Computed values

Compound; Space group; Functional; Result
monoclinic SrCaCrNbO₆; Pc, #7; r2SCAN+U; electron effective mass 1.50 electron masses
tetragonal Zr₂MnGa; P4/mmm, #123; DFT (r2SCAN); largest spin moment within a sphere 3.73 μB
tetragonal Sc₂MnInC; P4/mmm, #123; DFT (r2SCAN); "field gradient Vzz (C) 0.32 ×10²¹ V/m²; field gradient's asymmetry (C) 0.00"
rhombohedral Hf₃Cr₂Mn₇; R-3m, #166; DFT (r2SCAN); "nearest neighbours (Cr–Mn) 2.46 Å; nearest neighbours (Mn–Mn) 2.50 Å; nearest neighbours (Hf–Mn) 2.92 Å; nearest neighbours (Hf–Cr) 2.98 Å"
Sr2Au3Ga5; Ibam; DFT (r2SCAN); "reflectance (450 nm) 57 %; reflectance (550 nm) 65 %; reflectance (633 nm) 66 %; reflectance (650 nm) 66 %"
monoclinic CrS₂IO₈; C2/m, #12; r2SCAN+U shifted to the HSE06 gap; "refractive index at long wavelengths 1.74; electronic permittivity 3.04; refractive index at 589 nm 1.78; birefringence at long wavelengths 0.201; birefringence at 589 nm 0.230; Abbe number 22"
orthorhombic CaRhPd; Imma, #74; DFT (r2SCAN); "elastic constant (C44) 65.1 GPa; elastic constant (C55) 67.3 GPa; elastic constant (C66) 42.2 GPa"
YScCuAg; P4mm; DFT (r2SCAN); "field gradient Vzz (Y) -3.59 ×10²¹ V/m²; field gradient's asymmetry (Y) 0.00; field gradient Vzz (Sc) 1.34 ×10²¹ V/m²; field gradient's asymmetry (Sc) 0.00; quadrupole coupling size (Sc) 7.14 MHz; highest NQR line (Sc) 1.53 MHz"